Calculated properties

A Ga atom (neighbours O at 1.83, 1.83, 1.84 and 1.85 Å; nearest metal In at 3.04 Å; 4.77 Å from the defect) at an O vacancy (charge +1; the missing O was bonded to 1 Ga and 2 Zn; nearest metals Ga at 1.6 Å, Zn at 1.9 Å, Ga at 3.0 Å, Zn at 3.2 Å and Ga at 3.7 Å) in amorphous InGaZnO4 of low density (5.53 g/cm³) was studied in LAK on r²SCAN geometries (remark: a learned potential made the glass; this form is never the stable one in HSE06), where its Ns↑ − Ns↓ in the atom's PAW sphere equals 0.001 electrons, its α minus β p-electron population in the atom's PAW sphere equals 0.001 electrons and its l = 2 spin population in the atom's PAW augmentation sphere equals 0.001 electrons.